DFT results

HSE06 hybrid DFT predicts that GeSb2Te4 [R3m] has a calculated widest band gap in the vicinity of the Fermi level of 0.338 eV and a calculated occupied-unoccupied gap of 0.338 eV.